Computed values

formula & symmetry & system & method & remark & result \\
\hline
Au$_{4}$InSb$_{3}$ & Cmmm, #65 & -0.75% biaxial strain in the (010) plane & r2SCAN meta-GGA & - & longest distance from Au to its first shell of neighbours 2.869 Å; strain normal to the (010) plane 0.536 % \\
Zr$_{4}$Cr$_{2}$IrRh & P4/mmm, #123 & on the lattice of Nb4Cr2IrRh & DFT (PBEsol) & - & mean distance to the nearest neighbour 2.673 Å; mean distance from the Zr site to its 14 nearest neighbours 2.870 Å \\
CH$_{3}$N$_{3}$O$_{2}$S & P$\bar{1}$, #2 & +2% uniaxial strain along [001] & rVV10 & doubtful & hole mass (harmonic mean over directions) 4.722 m_e \\
ZrCo$_{6}$Ge$_{4}$Si$_{2}$ & P$\bar{6}$m2, #187 & +1% biaxial strain in the (0001) plane & r2SCAN meta-GGA & - & lattice constant a 5.025 Å; lattice constant c 7.554 Å; density 7.958 g/cm³; mean distance to the nearest neighbour 2.399 Å; shortest distance from Zr to its first shell of neighbours 2.576 Å; longest distance from Zr to its first shell of neighbours 3.143 Å \\